Task: estimate the r²SCAN molecular dynamics result for the recoil ejection of Ru from the surface of clean Ru(10-10) surface (PKA: outermost Ru, 8 Ru-Ru bonds to the surface, recoil energy 11.24 eV at polar angle 25° from the outward normal, random unblocked azimuth, 0.92 nm² cell, 0 K, single MD trajectory).
Answer: attractive force drawing Ru back to the surface after 128.13 fs 1.05 eV/Å, attractive force drawing Ru back to the surface after 162.59 fs 0.60 eV/Å and attractive force drawing Ru back to the surface after 201.72 fs 0.33 eV/Å